[rev-vdW-DF2//r²SCAN+rVV10] initially bare m-WO3(001) after adsorption of 3.7 HBr/nm², 1.08 nm² cell: E_vac(modified) − E_vac(unmodified), each relative to the potential deep in the slab = 0.33 eV
[r²SCAN on HSE06 geometries] α-Al2O3, iridium interstitial, charge -2, spin 1/2, about C1 symmetry, nucleus: Al with 5 O at 1.80 to 2.20 Å, 2.29 Å from the atom with the most spin (remark: a lower, rearranged state exists): ²⁷Al CQ = -15.5 MHz, integrated spin magnetization in the atom's Voronoi volume = 0.017 electrons
[LAK on r²SCAN geometries] amorphous In-Ga-Zn oxide (In:Ga:Zn = 3:1:1), O atom (bonded to 4 In; 3.93 Å from the defect) at an O vacancy with one H 2.8 Å away (charge -1; as H on metal; the missing O was bonded to 3 In; the metals nearest to the vacant site are In at 1.6 Å, In at 1.8 Å, In at 2.3 Å, In at 3.2 Å and Ga at 3.6 Å) (remark: such values missed their lab check; a learned potential made the glass; it may ionize in a larger cell; metals trap two of the electrons, and in HSE06 such forms are almost never as stable as charge +1): NQCC C_Q for ¹⁷O = 2.61 MHz
[PBEsol on HSE06 geometries] β-Si3N4 (space group P63/m), Mg on Si's site next to Si on N's site, charge -2, spin 1/2, on the N site with 3 Si at a mean 1.74 Å, about Cs symmetry, nucleus: Si with 2 Si at 2.21 Å and 1 Mg at 2.46 Å, part of the defect and with the most spin (remark: the isotropic part lacks core polarization): isotropic hyperfine interaction with the ²⁹Si nucleus = -59.1 MHz, anisotropic ²⁹Si hyperfine constant b (A∥ = a + 2b) = -65.3 MHz
[ωB97M-V/SMD//B3LYP-D4 with no outer waters] aqueous conversion of [Zr(C2H3O2)(OH)2(H2O)5]⁺ (dodecahedral, singlet, ligand bound by 1 carboxyl O) to [Zr(C2H3O2)(OH)2(H2O)4]⁺ (dodecahedral, singlet, ligand bound by 2 carboxyl O), balanced by liquid water; ligand, in any protonation state: acetate (remark: not checked against measurements): standard Gibbs energy change at 25 °C = -17.6 kJ mol⁻¹
[r²SCAN+rVV10] bare Si(001) slab with the (2×1) reconstruction, band of the O-H stretch of OH bonded to Si (one mode per cell) at the reacting site after the step H2O(g) → OH* + H* (at the two atoms of one dimer (bare Si and bare Ge)), 2.4 nm² cell (remark: the product may have lower forms): d_avg of the bonds involved in the stretching mode = 0.962 Å, Cartesian harmonic force constant k coupling the two atoms along their bond = 49.5 eV/Å²
[ωB97M-V/C-PCM//B3LYP-D4] aqueous-phase reaction of F⁻/NH4⁺ with the low-k OSG model cluster Si(OSiH3)2(OH)–CH3 that breaks the Si–C bond, 3 further explicit waters, etchant at 1 mol/L, its parts already together, an alternative to the lowest path found, associative path (remark: this method missed its lab check): ΔG‡ at 25 °C (maximum rise in G from the reactants or any prior minimum) = 174.9 kJ mol⁻¹
[a mean-field microkinetic model on r²SCAN+rVV10//rev-vdW-DF2 (worse than guessing on published processes)] thermal ALD of CuAl2 on Al/Cu-terminated θ-CuAl2(101) from [Cu(Me-amd)]2, then AlH(CH3)2, doses: 10 Pa for 2 s then 100 Pa for 10 s, with 5 s purges, Me-amd: N,N'-dimethylacetamidinate (remark: this model missed its lab check; growth from the precursor alone may be false; the precursor already loosens a ligand as it lands; the model has no sink for the precursor's carbon, so any that stays limits growth; saturation is unsure, as dense layers rebuild the surface; the cycles deposit an excess of the co-reactant's metal, off the film's composition, with solid AlN favoured; the co-reactant alone keeps depositing its own metal; not yet steady): net Al gain per ALD cycle at a substrate temperature of 200 °C = 80 atoms/nm², net Cu gain per ALD cycle at a substrate temperature of 200 °C = 4.6 atoms/nm²
[r²SCAN] rutile GeO2 (space group P42/mnm), Mo on Ge's site, net spin 0 μB at charge +2 and 1 μB at charge +1 (remark: this method missed its lab check): double donor level (+2/+1) above Ev = 0.06 eV, double donor level (+2/+1) below Ec = 2.44 eV
[harmonic transition-state theory on r²SCAN+rVV10//rev-vdW-DF2] dissociation of adsorbed Si3H8 into SiH3SiHSiH3* and H* on Si-terminated CoSi2(111) bearing 3.6 CO per nm², 1.12 nm² cell (remark: the same calculation in rev-vdW-DF2 missed its lab check on clean surfaces' barriers): log10 of the forward rate constant in s⁻¹ at 200 °C = 7.6, log10 of the forward rate constant in s⁻¹ at 300 °C = 8.4, log10 of the forward rate constant in s⁻¹ at 400 °C = 8.9
[ωB97M-V/C-PCM//B3LYP-D4] the aqueous cleavage of the Sn-O bond of Sn(OH)3-OSn(OH)3 (a cluster model of SnO2) by H2O2 (keeping its O-O bond), 3 further explicit waters, etchant at 1 mol/L, a path on which the metal first binds the new group (remark: this method missed its lab check; no saddle was found, so a constrained structure stands in for it; includes the metal's uptake of water; the metal may hold too few waters; forms with a further bridge, which can be much lower, were left out): Gibbs free energy of the first transition state (Sn-O bond formation) relative to the separated reactants at 25 °C = -62.5 kJ mol⁻¹
[LDA] bilayer of WSiGeN4 (N-Si-N-W-N-Ge-N from the bottom) on WSiGeN4 (N-Ge-N-W-N-Si-N from the bottom) sliding from AbBcBbA BcCaCcB to AbBcBbA CaAbAaC stacking, sites lettered from the bottom, anions in capitals (remark: not checked against measurements): Frenkel-Kontorova shear soliton energy = 1.534 eV/nm, EDW (tensile wall, FK model) = 2.597 eV/nm, Frenkel–Kontorova soliton width for a tensile wall = 12.20 nm
[PBEsol + Kubo-Greenwood] Ta (space group Im-3m), randomly placed Zr atoms on Ta sites, 3.0 per 100 lattice sites, atoms at rest, averaged over directions (remark: spin-orbit coupling, which is left out, would probably raise it): ρ0 = 2.7 μΩ-cm, specific residual resistivity of the defects ρ0/c = 0.90 μΩ cm per % of sites
[LAK on r²SCAN geometries] InGaZnO4 (R3m) with Sn on 4% of the Zn sites (4.9×10²⁰ cm⁻³), crystal with Ga and Zn in separate layers, periodic array of neutral dopants, at the undoped r2SCAN lattice, no spin-orbit coupling (remark: the same calculation in HSE06 missed its lab check): c-axis optical effective mass of the undoped host at the same electron density in the rigid-band approximation = 0.426 m_e, optical effective mass perpendicular to the c axis (undoped host, rigid bands, same electron concentration) = 0.412 m_e
[collision-limit rate theory on PBE0-D3(BJ)//ωB97X-D3(BJ)] gas-phase formation of Sc(NH2)2Br and HBr from Sc(NH2)Br2 and NH3 by protonolysis (remark: the same calculation in ωB97M-V missed its lab check on rates; no saddle was found, and the real rate may be far lower; the pair may be trapped as a complex): log10 of the upper-bound bimolecular rate constant in cm³/(molecule·s) at 100 °C (high-pressure limit) = -24.8, log10 of the upper-bound bimolecular rate constant in cm³/(molecule·s) at 200 °C (high-pressure limit) = -21.4, log10 of the upper-bound bimolecular rate constant in cm³/(molecule·s) at 300 °C (high-pressure limit) = -19.2, log10 of the upper-bound bimolecular rate constant in cm³/(molecule·s) at 400 °C (high-pressure limit) = -17.6
[PBEsol on HSE06 geometries] m-HfO2, complex of niobium incorporated on the hafnium sublattice and barium incorporated on the hafnium sublattice, charge -2, spin 1/2, about C1 symmetry, nucleus: O with 1 Hf at 1.99 Å, 1 Nb at 1.99 Å and 1 Ba at 2.55 Å, 1.99 Å from the atom with the most spin: isotropic hyperfine parameter a for ¹⁷O = 4.94 MHz, ¹⁷O anisotropic hfi parameter (A∥ − a)/2 = -4.86 MHz, integrated spin magnetization in the atom's Voronoi volume = 0.046 electrons
[RPBE//rev-vdW-DF2] the reaction HCOOH* → CHOH* + O* on Mo(110) precovered with 2.7 N(CH3)2 per nm², 1.12 nm² cell (remark: the barrier may be too high, as the path starts above the reactants' lowest state): forward barrier Ea,fwd, referenced to the adsorbed reactant = 0.19 eV, transition-state energy relative to the separately adsorbed products = 1.53 eV, TS energy shift, covered minus clean surface, gas-referenced = 0.04 eV
[rev-vdW-DF2] dissociation of adsorbed CCF3 into adsorbed CCF2 and F on Rh(100) (remark: not checked against measurements): energy change of the surface reaction, each species adsorbed on its own = 0.08 eV
[r²SCAN+rVV10] DEZ on clean IrO2(110), coverage 0.83 per nm², intact (remark: the thin slab distorts; at best metastable, as a reacted form is lower in r2SCAN+rVV10): d_min(Zn_ads-O_surf) = 2.08 Å, d_min(H_ads-Ir_surf) = 1.82 Å, maximum adsorption-induced Zn–C bond length change = 0.071 Å, maximum adsorption-induced C–H bond length change = 0.066 Å, largest adsorption-induced change in C-C bond length = -0.014 Å
[PBEsol] Ag (space group Fm-3m, #225), Zr_Ag at the 1/2⟨110⟩ edge dislocation, Burgers vector 1/2⟨110⟩, line along ⟨112⟩, glide plane (111), one defect per 9.9 Å of line (remark: the same calculation in r2SCAN missed its lab check): Eb to the dislocation, positive if attractive = 0.12 eV
[PBEsol on rescaled r²SCAN geometries] ZrB2 (space group P6/mmm, #191), fluorine interstitial, most stable site, F next to 3 Zr and 8 B, F taken from F2 gas (remark: not checked against measurements): energy of solution ΔE_sol (ZPE not included) = 2.90 eV, solution energy including r2SCAN zero-point energy = 2.96 eV
[PBE0-D3(BJ)//ωB97X-D3(BJ)] gas-phase dissociative electron attachment e⁻ + RhCp(NH3) → Rh(NH3)⁻ (as loosely held pieces) + Cp (remark: not checked against measurements): thermodynamic energy threshold E_thr at 0 K = 2.96 eV
[B3LYP-D4/C-PCM] intermediate in aqueous HO2⁻ oxidation of the Si-Si bond in the Si(SiH3)F2-SiH3 silicon cluster model, 2 further explicit waters, etchant at 1 mol/L, multistep oxidation; at this point: adduct: Si-Si bond distance (bond to the leaving group) = 2.359 Å, new-bond length d(Si–O) = 1.808 Å, ∠(new ligand–central atom–leaving group) = 94 °
[PBEsol on HSE06 geometries] AlN, complex of a nitrogen vacancy defect and gallium incorporated on the aluminum sublattice, charge +2, spin 1/2, about Cs symmetry, nucleus: Al with 4 N at 1.88 to 1.89 Å, 3.13 Å from the atom with the most spin: ²⁷Al CQ = 0.75 MHz, integrated spin magnetization in the atom's Voronoi volume = 0.005 electrons
[r²SCAN+rVV10] SnF4(001), reaction Sn* + 4 F* + 3 H(Me2amd)(g) → Sn vacancy + SnF(Me2amd)3(g) + 3 HF(g) (Me2amd = N,N'-dimethylacetamidinate) at a top Sn atom (originally bonded to 6 F), 1.65 nm² cell (remark: this method missed its lab check on which materials etch): overall reaction energy, normalized per atom removed = 4.52 eV
[DD-PBE0 on HSE06 geometries] ordered Hf0.5Zr0.5O2 (space group Pc, #7), complex of fluorine incorporated on the oxygen sublattice and aluminum incorporated on the zirconium sublattice, polar orthorhombic phase, Hf and Zr in alternate (001) planes, charge +1, spin 1/2, on the O site with 2 Hf and 1 Zr at a mean 2.11 Å, about C1 symmetry, nucleus: F with 2 Hf at 2.11 to 2.26 Å and 1 Al at 2.29 Å, part of the defect, 2.92 Å from the atom with the most spin (remark: a lower, rearranged state exists): a_iso(¹⁹F) = -8.03 MHz, ¹⁹F axial hyperfine parameter (A∥ − a_iso)/2 = 1.84 MHz, integrated spin magnetization in the atom's Voronoi volume = -0.001 electrons
[optB88-vdW//rev-vdW-DF2] the reaction iPr-amd* → CH3CH(CH3)NCCH3* + CH3CH(CH3)N* on Al-terminated NiAl(100), iPr-amd: N,N'-diisopropylacetamidinate (remark: the same calculation in rev-vdW-DF2 missed its lab check): forward barrier Ea,fwd, referenced to the adsorbed reactant = 0.13 eV
[r²SCAN] initially bare W(110), then modified (added O: 10.6 per nm²), recoil ejection of O from the surface, kick along the outward normal to the O atom, which has 3 O-W bonds to the surface and is outermost, 0.85 nm² cell at 0 K (remark: this method missed its lab check on differences between elements' cohesive energies): unrelaxed removal energy of neutral O (all atoms fixed) = 7.08 eV
[r²SCAN] Sb at the Σ5 (001) twist boundary in face-centred cubic Cu, most stable site, one solute atom per 0.64 nm²: r_min(Sb–Cu) measured from the solute = 2.69 Å, net Bader charge of the Sb solute = 0.07 e, Voronoi volume VV of solute Sb = 14.3 Å3
[HSE06] V_O with added H near the a-SiO2/a-InGaZnO4 interface, 1.5 Å into the amorphous SiO2 from interface 2 (remark: one site in one model; one charge is only metastable; the passivant doesn't stay bonded at the defect; includes a wider rearrangement of the stack; an unsure charge correction; this method missed its lab check): (+3/+1) charge transition level above the VBM of amorphous InGaZnO4 = 3.56 eV
[HSE06] substitutional F on the O site in amorphous In-Ga-O (In:Ga = 1:5), mean over sites (remark: a learned potential made the glass; not checked against measurements; a lower hop is often missed; one hop doesn't show how mobile it is): lowest F hopping barrier, q = +1 = 1.39 eV
[RPBE//r²SCAN+rVV10] bulk solid phase of HfF4 (space group C2/c), etch reaction HfF4(s) + 3 iPrOH(g) → HfF(OiPr)3(g) + 3 HF(g) (remark: only r2SCAN+rVV10 has a lab check's verdict): overall reaction energy, normalized per atom removed = 2.04 eV